Simulation summary

When a (112̄0)-oriented film of CdSiAs₂ (cadmium silicon arsenide) (about 8 Å thick (on the ordered crystal's own axes)) is calculated with r2SCAN, the CBM depth below vacuum is 4.57 eV.
When the (11-20) surface of Al2AsSb in P3m1 (6.3 Å film) is calculated with HSE06@PBE, the CBM depth below vacuum is 4.30 eV.